Br1 I1 Pb1 [R3m, rhombohedral] (-1.2% biaxial strain in the (0001) plane) was studied in rev-vdW-DF2, where its calculated electronic band gap equals 2.33 eV.

Within PBEsol, Cu2 Ga1 In1 Se4 [I4̄, tetragonal] (-1.2% biaxial strain in the (001) plane) is found to have a length of lattice vector a of 5.594 Å, a unit-cell parameter c of 11.53 Å, a density of 5.777 g/cm^3, a mean distance to the closest neighbouring atom of 2.414 Å, a distance from gallium to the closest atom in its first coordination shell of 2.438 Å and a maximum first-shell bond length around gallium of 2.438 Å.